Calculated properties

| crystal | space group | case | method | remark | result |
|---|---|---|---|---|---|
| α-quartz SiO2 | P3_221 | germanium on the silicon site adjacent to arsenic on the silicon site, charge 0, spin 1/2, about C1 symmetry, nucleus: Si with 4 O at 1.61 to 1.62 Å, 3.18 Å from the atom with the most spin | DD-PBE0 on HSE06 geometries | this charge is never the stable one | integrated spin magnetization in the atom's Voronoi volume 0.004 electrons |
| orthorhombic Si2N2O | Cmc2_1 | zinc on the silicon site, charge +1, spin 3/2, about C1 symmetry, nucleus: Si with 1 O at 1.61 Å and 3 N at 1.70 to 1.75 Å, 3.36 Å from the atom with the most spin, mean of 3 alike | DD-PBE0 on HSE06 geometries | not fully relaxed | integrated spin magnetization in the atom's Voronoi volume 0.000 electrons |
| 4H-SiC | P6_3mc | hydrogen in an interstitial position adjacent to a silicon antisite on the carbon site, 4H polytype, charge 0, spin 1/2, on the hexagonal site of C, about Cs symmetry, nucleus: Si with 1 H at 1.66 Å and 4 Si at 2.15 to 2.19 Å, part of the defect, 1.66 Å from the atom with the most spin | r2SCAN on HSE06 geometries | this charge is never the stable one | integrated spin magnetization in the atom's Voronoi volume 0.124 electrons |
| baddeleyite-type HfO2 | - | iron in an interstitial position, charge +1, spin 3/2, about Ci symmetry, nucleus: Hf with 7 O at 2.04 to 2.24 Å, 3.8 Å from the atom with the most spin, mean of 2 alike | DFT-HSE06 | - | integrated spin magnetization in the atom's Voronoi volume 0.004 electrons; d contribution to the site's PAW-sphere spin magnetisation 0.003 electrons |